DFT (PBEsol) gives ordered Ga0.8Al0.2P (space group R3m) a calculated min. direct gap of 1.737 eV.